Computed values

orthorhombic CdZnGeO4 (Imma)
functional: GW (G0W0@r2SCAN)
theoretical minimum vertical band gap: 2.253 eV